First-principles data

Ca3Pd2Pt (Cmmm) | r2SCAN | Ca–Pt nearest-neighbor distance 2.98 angstrom | Ca–Pd nearest-neighbor distance 3.01 angstrom